DFT results

A nearest-neighbor Sc_Hf–W_Hf pair in monoclinic HfO2 (No. 14) (most stable geometry for each charge state) was studied in DD-r2SCAN (remark: not checked against measurements), where its transition level above valence band (+1/0) equals 3.39 eV, its pressure coefficient of the transition level's height above the valence band (+1/0) equals 14 meV/GPa and its pressure coefficient of the transition level's depth below the conduction band (+1/0) equals -6 meV/GPa.
Within HISS, a nearest-neighbor Al_Si–Zr_Si pair in alpha-quartz SiO2 (No. 154) (μ_tot(q = 0) = 1 μB, μ_tot(q = -1) = 0 μB) (remark: the pair isn't bound at some charges; this method missed its lab check) is found to have a transition level above valence band (0/-1) of 2.24 eV and a transition level below conduction band (0/-1) of 6.73 eV.
A nearest-neighbor As_Si–Sb_Si pair in diamond cubic Si (No. 227) (μ_tot(q = +2) = 0 μB, μ_tot(q = +1) = 1 μB) was studied in DD-r2SCAN (remark: the pair isn't bound at some charges), where its transition level above valence band (+2/+1) equals 0.71 eV and its transition level below conduction band (+2/+1) equals 0.44 eV.
F_O in α-Al2O3 (μ_tot(q = 0) = 1 μB, μ_tot(q = -1) = 0 μB) was studied in r2SCAN (remark: one charge is never the lowest (negative U); it has rearranged away from the named sites; this method missed its lab check), where its transition level above valence band (0/-1) equals 6.29 eV and its transition level below conduction band (0/-1) equals 0.86 eV.